First-principles data

We ran r²SCAN on a Ti atom occupying a Hf lattice site in monoclinic hafnium(IV) oxide (P2_1/c, monoclinic) (total spin moment of 1 μB in the -1 charge state and 2 μB in the -2 charge state) (remark: from an extrapolated curve; such values missed their lab check) and found that its relaxation energy in charge state -2, from the equilibrium geometry of charge state -1 is 0.60 eV and its Huang–Rhys factor in charge state -2, starting from the geometry of charge state -1 is 11. When CH3C(N)NC(CH2)O adsorbed on the Cu (111) facet is calculated with rev-vdW-DF2, the q_Bader(ads) is -1.24 e, the adsorption-induced work function change at a coverage of one adsorbate per 0.9 nm² is -0.15 eV and the largest harmonic frequency of the adsorbed species is 3070 cm⁻¹. We ran LAK on r2SCAN geometries on an O atom (bonded to 4 In; 3.61 Å from the defect) at interstitial H (charge -1; as a hydroxyl; nearest metals In at 2.4 Å, In at 2.5 Å, Ga at 2.6 Å, Zn at 2.7 Å and Zn at 2.8 Å) in amorphous In-Ga-Zn oxide (In:Ga:Zn = 3:1:2) (remark: such values missed their lab check; a learned potential made the glass; metals trap two of the electrons, and in HSE06 such forms are almost never as stable as charge +1) and found that its C_Q (e²qQ/h) of ¹⁷O is -0.85 MHz. We ran optB88-vdW//rev-vdW-DF2 on PH2 on Al/Ni-terminated NiAl(110) (remark: the same calculation in rev-vdW-DF2 missed its lab check) and found that its ΔE_f [PH3(g)/H2(g) reference] is -0.85 eV. When tetragonal PPd5Tl (P4/mmm, tetragonal) (r2SCAN-relaxed structure) is calculated with GGA-PBEsol, the (ρ₀λ)_a, constant mean free path is 41.2 ×10⁻¹⁶ Ω m², the resistivity–mean free path product for transport along c, constant-λ approximation is 22.5 ×10⁻¹⁶ Ω m² and the ρ·λ (constant-MFP model, with ρ taken as 3/Tr σ) is 32.3 ×10⁻¹⁶ Ω m². We ran PBE0-D3(BJ)//ωB97X-D3(BJ) on the gas-phase dissociative ionization e⁻ + AlMe(tBu) → Al(tBu)⁺ + CH3 + 2 e⁻ (remark: not checked against measurements) and found that its 0 K thermochemical threshold energy is 8.82 eV. When the gas-phase reaction MoCl4 + N2H4 → Mo(NH2NH)Cl3 + HCl is calculated with PBE0-D3(BJ)//ωB97X-D3(BJ) (remark: the same calculation in ωB97M-V missed its lab check on transition metals' reaction enthalpies), the 298 K reaction enthalpy is -9.5 kJ/mol. We ran ωB97M-V//ωB97X-D3(BJ) on the gas-phase ion-pair formation e⁻ + GaMe2(CH2Ph) → GaMe2⁺ + CH2Ph⁻ + e⁻ (remark: not checked against measurements) and found that its 0 K thermochemical threshold energy is 7.76 eV. When an O atom (bonded to 2 In, 1 Ga and 1 Zn; 2.60 Å from the defect) at an O vacancy (charge 0; the missing O was bonded to 3 In and 1 Ga; nearest metals In at 1.3 Å, Ga at 2.0 Å, In at 2.4 Å, In at 2.5 Å and Zn at 3.1 Å) in amorphous InGaZnO_x (In/Ga/Zn molar ratio 1/2/1) is calculated with r²SCAN (remark: such values missed their lab check; a learned potential made the glass), the C_Q (e²qQ/h) of ¹⁷O is 1.30 MHz and the electric field gradient asymmetry parameter is 0.80. We ran PBE0-D3(BJ) on the gas-phase reaction SiI3OCH3 → SiHI3 + HCHO and found that its absolute value of the TS imaginary frequency is 499 cm⁻¹, its r(C···H) of the scissile bond in the transition structure is 1.576 Å, its r(Si···O) of the scissile bond in the transition structure is 2.109 Å and its TS Si···H distance (bond formation) is 1.562 Å. We ran HISS on the O2 interstitial in amorphous InGaZnO4 with a low mass density of 5.53 g cm⁻³ (site next to a void, relaxing at q = 0 to triplet O2 with no O–metal bonds) (remark: a learned potential made the glass; not checked against measurements, and a related check on crystals missed; one site in one model) and found that its (0/1−) defect level below the bottom of the conduction band is 1.07 eV. We ran GGA-PBEsol on a (001) superlattice of rutile TiO2 and SnO2 (2 and 2 cation planes in turn, stress-free, space group P-421m, the ideal rutile cell's axes a ≤ b, single domain at 0 K and fixed strain) (remark: the same calculation in r2SCAN+rVV10 missed its lab check; undoped rutile TiO2 comes out much too soft) and found that its average static permittivity ⟨ε_s⟩ is 81.2, its static permittivity ε_⊥ perpendicular to the layers is 26.4, its static dielectric constant along a is 109, its b-axis static k value is 109 and its static permittivity parallel to the c axis is 26.4. We ran TASK on r2SCAN geometries on InP (space group F-43m) doped with 6.1×10²⁰ cm⁻³ C occupying 3.12% of the In sublattice (periodic array of neutral dopants, at the undoped r2SCAN+rVV10 lattice, site symmetry 3m, no spin-orbit coupling) (remark: not checked against measurements; another form is close in energy, and other methods may prefer it) and found that its ΔE on doping, lowest split VBM level (majority spin) is -0.099 eV, its spectral weight, lowest split VBM level (majority spin) is 10 %, its doping-induced valence-band-edge shift ΔE_v for the second-lowest split component (majority spin) is -0.027 eV, its majority-spin spectral weight carried by the second-lowest level arising from the splitting of the valence band maximum (VBM) is 60 %, its shift on doping of the third-lowest level into which the valence band edge splits (majority spin) is 0.466 eV and its spectral weight of the third-lowest level into which the valence band edge splits (majority spin) is 18 %. We ran ωB97M-V//ωB97X-D3(BJ) on gas-phase elimination of an atomic hydrogen anion from SiH2F⁻ to leave SiHF (remark: not checked against measurements) and found that its reaction energy for dissociation at 0 K is 3.10 eV. We ran CCSD(T)//PBE0-D3(BJ) on the gas-phase reaction MoCp(CO)2(NO) → MoCp(CO)2 + NO (remark: not checked against measurements; a ground state's spin is unsure) and found that its ΔH_298K of reaction is 350.6 kJ/mol. When the reaction Al(N(CH3)2)F2* → Al(N(CH3)2)F* + F* on Al/Co-terminated CoAl(110) is calculated with rev-vdW-DF2 (remark: this method puts whole depositions too far uphill), the surface reaction energy ΔE, each adsorbate in its own cell is 0.64 eV. When Si2H6(ads) on (Ni,Si)-terminated NiSi(111) (Si precoverage = 2.6 atoms/nm²) (slab cell with a surface area of 1.16 nm²) is calculated with rev-vdW-DF2 (remark: this method missed its lab check on clean surfaces), the adsorbate binding energy (negative = attractive) is -0.39 eV. We ran r²SCAN on Ru in solid solution in cubic cobalt disilicide (Fm-3m, cubic) (chemical-potential range limited by precipitation of the pure elements or by vacancies forming spontaneously, without other compounds as competing phases) (remark: this method missed its lab check; this route is in doubt) and found that its equilibrium activation energy Q for diffusion via Co vacancies in the Co-rich limit, measured from its lowest-energy site is 5.33 eV and its Q (V_Co mechanism, equilibrium, Si-rich, from the most stable site) is 2.97 eV. When N2H4* dissociation to NH2NH* and H* on the Mo(110) surface at a Cp precoverage of 2.3 nm⁻² (slab cell with a surface area of 1.75 nm²) is calculated with harmonic transition-state theory on RPBE//rev-vdW-DF2 (remark: the barrier may be too high, as the path starts above the reactants' lowest state), the log10(k_1/s⁻¹), forward step, T = 200 °C is 6.4, the log10(k_1/s⁻¹), forward step, T = 300 °C is 7.5, the log10(k_1/s⁻¹), forward step, T = 400 °C is 8.3 and the log10 of the reverse reaction rate per site in s⁻¹ at unit coverages and 300 °C is -4.3. We ran PBE0-D3(BJ) on r2SCAN+rVV10 geometries on one Cl2 molecule in amorphous hydrogenated silicon carbonitride (a-SiCN:H) containing 21 at.% hydrogen (Si46N32C26H28 model) (lowest-energy site in one cell, centered 2.22 Å from the nearest atom of the pristine glass, shortest contact Cl–H 2.02 Å) (remark: not checked against measurements; the glass is a bond-switching model; for the intact gas, which may also react with the glass; the gas is partly an ion, which semilocal DFT favours) and found that its E(host + dissolved gas) − E(host) − E(free gas) is -0.22 eV. We ran LC-ωPBE-D3(BJ)/SMD//B3LYP-D4 on Sn–O bond cleavage in Sn(OH)2F-OSn(OH)3 (a cluster model of SnO2) by OH⁻ in aqueous solution (hydrolysis reaction, 3 additional explicit waters, etchant concentration 1 mol/L) (remark: this method missed its lab check; the metal has fewer neighbors than in many solids, so may react far more easily than its film; the metal may hold too few waters; ωB97M-V's barriers on metals are below measured ones; forms with a further bridge, which can be much lower, were left out) and found that its Gibbs free energy barrier at 25 °C (largest rise from the reactants or any preceding minimum) is 47.3 kJ/mol and its log10 of the pseudo-first-order Eyring rate constant per bond in s⁻¹ at 25 °C and 1 mol/L etchant is 4.5. When solid Ga(CH6N2)(Me)3 (CH6N2 has SMILES CNN) (molecular solid, space group: P21/c, formula units per primitive cell: 4) is calculated with rev-vdW-DF2 (remark: this method missed its lab check on differences between like compounds; probably too high, as the crystal has no thermal expansion or disorder), the entropy of sublimation at 298 K and 1 bar is 206 J/(mol K). When the reaction TaNCl* → TaN* + Cl* on N-terminated ε-TaN(10-11) is calculated with r2SCAN+rVV10//rev-vdW-DF2 (remark: the same calculation in rev-vdW-DF2 missed its lab check), the E_a from the adsorbed reactant is 0.54 eV. We ran LC-ωPBE-D3(BJ)/SMD//B3LYP-D4 on the wet-chemical oxidation of the Si-H bond in a Si(GeH3)F2-H cluster representing SiGe by aqueous HO2⁻ (with 3 extra water molecules treated explicitly, 1 mol L⁻¹ etchant, oxidation via a multistep mechanism) (remark: this method missed its lab check) and found that its Gibbs free energy barrier at 25 °C (largest rise from the reactants or any preceding minimum) is 90.9 kJ/mol and its log10 of the pseudo-first-order Eyring rate constant per bond in s⁻¹ at 25 °C and 1 mol/L etchant is -3.1. When the product adduct in the gas-phase ligand-exchange reaction of AlCl3 with Al(CH3)3 to give Al(CH3)Cl2 and Al(CH3)2Cl (spin singlet) is calculated with PBE0-D3(BJ)//ωB97X-D3(BJ) (remark: not checked against measurements), the enthalpy at 298 K with respect to the infinitely separated reactants is -170.4 kJ/mol. We ran ωB97M-V//ωB97X-D3(BJ) on gaseous [ZnBr2]2 (name: zinc dibromide dimer) and found that its Br 4p weight in the hole orbital created by vertical ionization is 98 % and its root-mean-square radius of the orbital emptied on vertical ionisation is 1.8 Å. We ran transition-state theory on optB88-vdW//r2SCAN+rVV10 on the reaction O-H* + WF6 → O-WF5* + HF at a full inhibitor layer of bis(dimethylamino)dimethylsilane (bound by SiMe2(NMe2)2 + H* → SiC4H12N* + C2H7N; 1.8 per nm²), less one molecule per cell, on amorphous Al2O3 with 7.2×10¹⁴ OH/cm² (1.11 nm² supercell, gas pressure 10 Pa) (remark: not checked against measurements; one patch of a glass that a learned potential made; other bonds change too; the slab has a lower form; with estimated vibrations) and found that its log10 of the backward rate constant (s⁻¹) at 400 °C is 0.3, its E_A (Arrhenius) for volatile product desorption at 400 °C is 0.73 eV and its decadic logarithm of the rate constant for release of the gaseous product from the surface in s⁻¹ at 400 °C is 10.3. When an In atom (bonded to 6 O at 2.10 to 2.39 Å) in amorphous In-Ga-Zn oxide (In:Ga:Zn = 4:2:3) (defect-free, quenched sample 1) is calculated with r2SCAN with semicore states (remark: such values missed their lab check, which had only other elements; a learned potential made the glass), the ¹¹⁵In NQCC (C_Q) is -246 MHz. When a Ce atom occupying a Si lattice site in sinoite (disilicon dinitride oxide) is calculated with r²SCAN, the closest cerium–oxygen distance, charge state +1 is 2.00 Å, the off-centre displacement of the Ce atom at charge +1 is 1.07 Å, the closest cerium–oxygen distance, charge state 0 is 2.06 Å, the off-centre displacement of the Ce atom at charge 0 is 0.73 Å, the closest cerium–oxygen distance, charge state -1 is 2.14 Å and the off-centre displacement of the Ce atom at charge -1 is 0.86 Å. We ran PBEsol on r2SCAN+rVV10 geometries on a shorted capacitor of wurtzite AlN (0001) between C-ended TaC(111) electrodes (8 cation planes thick, rock-salt TaC strained to fit the film, abrupt single-domain model) (remark: the same calculation in r2SCAN+rVV10 missed its lab check; includes any change in the interface's bonding) and found that its ferroelectric modulation of the electron barrier height (polarisation away from minus towards the electrode) is -1.57 eV. When the etch step (*O)3Si(OH) + HCl(g) → (*O)2SiCl(OH) + *OH (HCl breaking the Si-O back bond) on amorphous SiO2 with 1.4 free OH per nm² (at the Si that starts bonded to O at 1.62, O at 1.64, O at 1.64 and O at 1.66 Å, whose 1.66 Å bond breaks, 1.45 nm² cell) is calculated with HSE06-D3(BJ)//r2SCAN+rVV10 (remark: one patch of a glass that a learned potential made; one site of one small amorphous model; the surface is metastable, as it has a lower form), the calculated pre-reaction bandgap of the thin slab with surface states is 6.90 eV, the highest occupied orbital energy of the initial slab on the absolute vacuum scale is -8.95 eV and the energy of the lowest unoccupied state of the initial slab, referenced to vacuum is -2.05 eV. When hexagonal CuSb3Ti5 (P6_3/mcm, hexagonal) (r2SCAN-relaxed structure) is calculated with r2SCAN + Boltzmann transport with a constant mean free path (remark: this method missed its lab check; the bands' parts of the mean Hall coefficient nearly cancel, so unequal scattering could change even its sign; so anisotropic that a polycrystal's value can lie far from the mean), the ordinary Hall effect (OHE) coefficient in a weak a-axis magnetic field at 295 K (negative for electrons) is 5.87 ×10⁻¹⁰ m³/C, the ordinary Hall resistivity per unit field ρ_H/B at 295 K for weak B along c (negative for electron-like conduction) is -13.6 ×10⁻¹⁰ m³/C and the ordinary ⟨R_H⟩ (295 K, B → 0, orientation average) is -0.624 ×10⁻¹⁰ m³/C.